First-principles data

Formula, Space group, System, Theory, Theoretical VBM–CBM gap [eV], experimental value
BeS, "P42/mnm, tetragonal", +3% (001) biaxial strain, HSE06, 4.44, unstrained BeS (F-43m): band gap = 5.5 eV
BaSrAl4O8, "P-31m, trigonal", -, HSE06, 6.21, -
KAlS2, "C2, monoclinic", -, vdW-DF3-opt2, 3.13, -
MgCd2S2Te, "P3m1, trigonal", +4.5% (0001) biaxial strain, GLLB-SC, 1.27, -
ZrNbW2Ge2, "P4mm, tetragonal", in the unit cell of ZrNbV2Ge2, HSE06, 0.00, -
BaAgSeF, "P4/nmm, tetragonal", [100] axis strained uniaxially by +2%, HSE06, 2.17, -
YErC4, "Cmmm, orthorhombic", in the unit cell of LaYC4, PBEsol, 0.00, -
KPF6, Fm-3m, -, TPSSh, 8.87, -
Rh3Ir, "Pm-3m, cubic", -, optB88-vdW, 0.00, -
KAgF2, "P63/mmc, hexagonal", -3% (11-20) biaxial strain, HSE06, 3.57, -
Cs2AuCuSe2, "C2/m, monoclinic", -, HSE06, 2.45, -
Hf2Pd, I4/mcm, -, HSE06, 0.00, -
In6PSb5, "C222, orthorhombic", 1 GPa, PBEsol, 0.00, -
TeO2, "Fdd2, orthorhombic", -, HSE06, 4.45, TeO2 (amorphous): optical gap = 3.79 eV (bulk glass)
MgIr3, "Imm2, orthorhombic", -1.5% (001) biaxial strain, HSEsol, 0.00, -
LaAgCdSb2, "P3m1, trigonal", sheared by +1.5% between the [11-20] and [1-100] axes, r2SCAN, 0.47, -